compound  symmetry  theory  density of states within about 0.4 eV of the Fermi energy [states/eV per atom]  Voigt–Reuss–Hill shear modulus [GPa]  Young's modulus (Voigt–Reuss–Hill average) [GPa]  highest Γ-point phonon frequency of the simulation cell [cm-1]  ν (Hill average)  longitudinal sound velocity v_l (polycrystalline) [km s⁻¹]
monoclinic Nb2Ni3Pt  No. 5  r²SCAN  0.704  72.01  195.3  276.5  0.356  5.342